Crystal & Case & Method & Remark & d_min(Al–O) [Å] & d_max(Al–O) [Å] & Al(surface)-O(adsorbate) bond distance [Å] \\
\hline
bare amorphous Al2O3 & surface Al atom (bonded to 3 O, and to O of the adsorbate; 0.2 Å below the adsorbate-free surface's top heavy atom) beside intact adsorbed EtOH, coverage 0.90 per nm² & r2SCAN+rVV10 & one small patch, and a learned potential made the glass; at best metastable, as a reacted form is lower & 1.70 & 1.80 & 1.91 \\